DFT results

[B3LYP-D4/C-PCM] fourth transition state in the aqueous cleavage of the Si-N bond of Si(NH2)2(OH)-NH2 (a cluster model of silicon nitride) by H3PO4 with H3O⁺, 3 further explicit waters, etchant at 1 mol/L, its parts already together, associative path; at this point: H transfer: Si–N distance to the leaving group = 1.959 angstrom, absolute value of the imaginary frequency = 518 cm-1
[B3LYP-D4/C-PCM] first intermediate in the aqueous cleavage of the Si-N bond of Si(NH2)(OH)2-N(SiH3)2 (a cluster model of silicon nitride) by OH⁻ with N(CH3)4⁺, 3 further explicit waters, etchant at 1 mol/L, its parts already together, associative path; at this point: adduct: Si–N distance to the leaving group = 1.782 angstrom
[B3LYP-D4/C-PCM] second intermediate of Si-N bond breaking in the aqueous etching of SiCN by HF (modeled with the SiF₃-NHCH₃ cluster), 3 further explicit waters, etchant at 1 mol/L, associative path; at this point: adduct: Si–N distance to the leaving group = 1.905 angstrom
[B3LYP-D4/C-PCM] the third intermediate in the aqueous cleavage of the Si-N bond of Si(NH2)(OH)2-N(SiH3)2 (a cluster model of silicon nitride) by HF2⁻ with NH4⁺, 3 further explicit waters, etchant at 1 mol/L, its parts already together, associative path; at this point: adduct: Si–N distance to the leaving group = 1.999 angstrom
[B3LYP-D4/C-PCM] the seventh transition state in the aqueous cleavage of the Si-N bond of SiF3-NHSi(OH)3 (a cluster model of silicon nitride) by water (helped by H3PO4), 3 further explicit waters, etchant at 1 mol/L, associative path; at this point: Si-N breaks: Si–N distance to the leaving group = 2.594 angstrom, absolute value of the imaginary frequency = 57 cm-1
[B3LYP-D4/C-PCM] transition state 3 for the F⁻-mediated scission of the Si–N bond in Si(OH)₃–N(CH₃)SiH₃ (model cluster for SiCN) in water, 3 further explicit waters, etchant at 1 mol/L, associative path; at this point: H transfer: Si–N distance to the leaving group = 2.074 angstrom, absolute value of the imaginary frequency = 724 cm-1
[B3LYP-D4/C-PCM] first Si-N cleavage intermediate (silicon nitride cluster model Si(OH)₃-NHSiH₃, etching species HF₂⁻, aqueous), 1 further explicit water, etchant at 1 mol/L, associative path; at this point: adduct: Si–N distance to the leaving group = 1.731 angstrom, Si–F distance to the incoming group = 1.753 angstrom, angle θ between the newly formed bond and the bond to the leaving group (LG) = 89 degrees
[B3LYP-D4/C-PCM] the third intermediate in the aqueous cleavage of the Si-N bond of Si(OSiH3)2(NH2)-NHSiH3 (a cluster model of silicon oxynitride) by HF with H3PO4, 3 further explicit waters, etchant at 1 mol/L, its parts already together, associative path; at this point: adduct: Si–N distance to the leaving group = 1.954 angstrom, Si–F distance to the incoming group = 1.711 angstrom, angle θ between the newly formed bond and the bond to the leaving group (LG) = 89 degrees